Computed values

TiWC (P3m1, trigonal) was studied in LDA, where its mean density of states in a window of roughly ±0.2 eV centred on E_F equals 0.396 states/eV per atom and its ⟨v_F⟩ equals 2.158 10⁵ m/s.

Within PBE, TiTaAlC(11-20) surface (P-3m1, trigonal) (4.6 Å film) is found to have a mean density of states in a window of roughly ±0.2 eV centred on E_F of 0.667 states/eV per atom.